Nb11Ta, slab cut parallel to the (001) plane, approximately 15 Å thick, with Ti on the outermost Nb sites | HSE06 | density of states within about 0.2 eV of the Fermi level 1.020 states/eV per atom